[HSE06 with spin-orbit coupling where it matters, averaged at 300 K, over all directions] GeSSe [Pnna], carriers: holes: average hole effective mass (HSE06) = 1.03 m_e
[HSE06 with spin-orbit coupling where it matters, averaged at 300 K] SSb4SeSr8 [I-4], carriers: both: average hole effective mass (HSE06) = 0.44 m_e
[HSE06 with spin-orbit coupling where it matters, averaged at 300 K] cubic CsK2Sb: average hole effective mass (HSE06) = 1.04 m_e
[HSE06 with spin-orbit coupling where it matters, averaged at 300 K, over all directions] In2Se3 [Cm], carriers: both: average hole effective mass (HSE06) = 1.09 m_e
[HSE06 with spin-orbit coupling where it matters, averaged at 300 K] beta-GeTe: average hole effective mass (HSE06) = 0.04 m_e [lab value: GeTe (R3m): hole mass 0.3 m_e (2e+20 carriers per cm³, density-of-states)]
[HSE06 with spin-orbit coupling where it matters, averaged at 300 K, over all directions] Nb3O10Pa [P6mm]: average hole effective mass (HSE06) = 1.99 m_e
[HSE06 with spin-orbit coupling where it matters, averaged at 300 K, over all directions] PdSi64 [P-43m]: average hole effective mass (HSE06) = 0.39 m_e
[HSE06 with spin-orbit coupling where it matters, averaged at 300 K, over all directions] AlReSi [I4mm]: average hole effective mass (HSE06) = 0.34 m_e